| Formula | Space group | Method | Resistivity ρ at 300 K [uOhm cm] |
|---|---|---|---|
| NbNiSn | F-43m | DFT (PBEsol) | 68.1 |